{"formula": "BaHf2SnO6", "sg": "R3m", "xc": "HSE", "calculated minimum direct energy gap [eV]": 4.55}